DFT results

Task: estimate the rev-vdW-DF2 on r2SCAN+rVV10 geometries result for one CO molecule in amorphous Si4O5N2 (at one cell's bottleneck, in a ring of 7 Si, 3 N and 4 O atoms, centred 2.12 Å from the nearest atom of the undisturbed glass, closest contact C to O 2.42 Å) (remark: not checked against measurements; a learned potential made the glass; for the intact gas, which may also react with the glass).
Answer: percolation barrier for permeation through the glass, measured from the free gas 2.06 eV and ETS − E_min for diffusion (TS: highest point of the easiest path through the glass, min: lowest-energy site) 2.11 eV

Task: estimate the scalar-relativistic r2SCAN result for an isolated pair of neutral Cs and Pb atoms (lowest electronic state found, positive if the Pb end is positive).
Answer: dipole at 0.4 Å internuclear separation -3.17 D, dipole at 0.45 Å internuclear separation -3.72 D, dipole at 0.5 Å internuclear separation -3.07 D, dipole at 0.6 Å internuclear separation -1.65 D, dipole at 0.7 Å internuclear separation -0.05 D and dipole at 0.8 Å internuclear separation 1.26 D